Within r2SCAN+rVV10, ZnMnAl4Se8 (P-4) is found to have a Λ50 at 300 K (phonon BTE, r2SCAN) of 104.2 nm and a four-phonon scattering rate of heat-carrying phonons normalized to their total rate at 300 K (Boltzmann equation, r2SCAN functional) of 8.1 %.
BaCoTeO₆ (P312) was studied in DFT-r2SCAN, where its Λ50 at 300 K (phonon BTE, r2SCAN) equals 21.2 nm and its four-phonon scattering rate of heat-carrying phonons normalized to their total rate at 300 K (Boltzmann equation, r2SCAN functional) equals 5.5 %.
Within r2SCAN+rVV10, Ac2SnTe (I41/amd) is found to have a Λ50 at 300 K (phonon BTE, r2SCAN) of 57.3 nm and a four-phonon scattering rate of heat-carrying phonons normalized to their total rate at 300 K (Boltzmann equation, r2SCAN functional) of 12.5 %.
KV₃O₇ (C2/m) was studied in DFT-r2SCAN, where its Λ50 at 300 K (phonon BTE, r2SCAN) equals 14.4 nm and its four-phonon scattering rate of heat-carrying phonons normalized to their total rate at 300 K (Boltzmann equation, r2SCAN functional) equals 8.0 %.
α-strontium metatantalate was studied in DFT-r2SCAN, where its Λ50 at 300 K (phonon BTE, r2SCAN) equals 18.5 nm, its directionally averaged lattice thermal conductivity κl at 300 K for a monoisotopic composition (Peierls–Boltzmann equation, r2SCAN) equals 5.16 W/m-K and its four-phonon scattering rate of heat-carrying phonons normalized to their total rate at 300 K (Boltzmann equation, r2SCAN functional) equals 5.4 %.
Ga₂Sn₂S₅ (Pna2₁) was studied in DFT-r2SCAN, where its Λ50 at 300 K (phonon BTE, r2SCAN) equals 41.0 nm and its four-phonon scattering rate of heat-carrying phonons normalized to their total rate at 300 K (Boltzmann equation, r2SCAN functional) equals 10.3 %.
Within DFT-r2SCAN, corundum-type thallic oxide is found to have a Λ50 at 300 K (phonon BTE, r2SCAN) of 48.4 nm and a four-phonon scattering rate of heat-carrying phonons normalized to their total rate at 300 K (Boltzmann equation, r2SCAN functional) of 6.8 %.
Within DFT-r2SCAN, HfAsTe (Immm) is found to have a Λ50 at 300 K (phonon BTE, r2SCAN) of 37.2 nm and a four-phonon scattering rate of heat-carrying phonons normalized to their total rate at 300 K (Boltzmann equation, r2SCAN functional) of 7.0 %.
Within DFT-r2SCAN, Mn₄RhS₈ (C2/m) is found to have a Λ50 at 300 K (phonon BTE, r2SCAN) of 39.3 nm and a four-phonon scattering rate of heat-carrying phonons normalized to their total rate at 300 K (Boltzmann equation, r2SCAN functional) of 4.4 %.
RaSi₆N₈ (Imm2) was studied in DFT-r2SCAN, where its Λ50 at 300 K (phonon BTE, r2SCAN) equals 49.2 nm, its directionally averaged lattice thermal conductivity κl at 300 K for a monoisotopic composition (Peierls–Boltzmann equation, r2SCAN) equals 26.74 W/m-K and its four-phonon scattering rate of heat-carrying phonons normalized to their total rate at 300 K (Boltzmann equation, r2SCAN functional) equals 7.4 %.
Within DFT-r2SCAN, Tb₂PbTe (I4₁/amd) is found to have a Λ50 at 300 K (phonon BTE, r2SCAN) of 42.9 nm and a four-phonon scattering rate of heat-carrying phonons normalized to their total rate at 300 K (Boltzmann equation, r2SCAN functional) of 14.0 %.
ZrTe₄ (P4/mcc) was studied in DFT-r2SCAN, where its Λ50 at 300 K (phonon BTE, r2SCAN) equals 51.6 nm and its four-phonon scattering rate of heat-carrying phonons normalized to their total rate at 300 K (Boltzmann equation, r2SCAN functional) equals 3.5 %.